First-principles data

PtCuF4 (Immm), -1.5% uniaxial strain along [100] | r²SCAN | first-shell Pt bond distance (max.) 1.988 angstrom | average lateral strain 0.330 %
LaZn4 (Cmcm, orthorhombic), +5.4% shear strain between [001] and [100] | MACE-MPA-0 (machine-learned potential) | E_strain 6.947 meV per atom | shearing stress 2.026 GPa
WAu3 (P63/mmc) | GGA-PBEsol | formation energy 0.48 eV/atom
P2S2Se (R-3m, rhombohedral) | rev-vdW-DF2 (remark: without LO-TO splitting) | highest-frequency Γ mode without LO–TO splitting 407 cm^-1
Mg2AgH5 (Cmcm, orthorhombic) | r²SCAN | CBM effective mass 0.63 m_0
MgHgZn4Te6 (P3m1, trigonal) | r²SCAN | hole effective mass (harmonic mean over directions) 0.292 m_0
Li2HgGeS3Se (Cm, monoclinic) | GGA-PBEsol (remark: without LO-TO splitting) | highest-frequency Γ mode without LO–TO splitting 399 cm^-1
NbRh8 (I4/mmm, tetragonal) | r²SCAN | cell parameter a 8.149 angstrom | cell parameter along the c axis 3.835 angstrom | ρ 11.95 g/cm³ | mean nearest-neighbour (NN) spacing 2.699 angstrom
ilmenite-type ZnTiO3, +1% uniaxial strain along [0001] | HSE | computed direct band gap 4.853 eV | hole effective mass (harmonic mean over directions) 1.346 m_0 | E_strain 0.577 meV per atom | σ (uniaxial, tension positive) 2.234 GPa [expt.: unstrained ZnTiO3 (R-3): band gap 3.06 eV]
Rb3TaSeTe3 (Cmc21, orthorhombic), Cm order with 40% unlike pairs | r²SCAN | formation energy -1.07 eV/atom
FeCoAl (P63/mmc, hexagonal) | EV93 | electronic density of states near the Fermi level (within about 0.2 eV) 0.750 states/eV per atom | spin polarisation of the electronic states near the Fermi level -44.65 % | largest on-site spin moment 2.435 μB
Hf6Co4Cu5Au (Amm2, orthorhombic), -2.4% uniaxial strain along [001] | r²SCAN | mean atomic volume 15.4 Å^3/atom